Simulation summary

We ran the study of a defect (r2SCAN+rVV10, against HSE06's band edges) on Sb on Se's site in Mg4CdSe5 (space group P3m1) and found that its defect formation energy for a midgap Fermi level, minimized over the allowed atomic chemical potentials is 1.54 eV. We ran r²SCAN on Ba4Cu (space group Cmce, No. 64) and found that its V/N is 55.4 Å³/atom. We ran HSE06, as a correction to r2SCAN on the (11-2) surface plane of Y5Ru2O12 (space group C2/m, No. 12) and found that its E_vac − EC (HSE06) is 4.12 eV and its HSE06 ionisation potential (IP) is 6.37 eV. We ran r²SCAN on the (123) surface of Ni8ZnSi2 (space group Immm) (no spin) and found that its surface energy per unit area is 2.02 J m-2.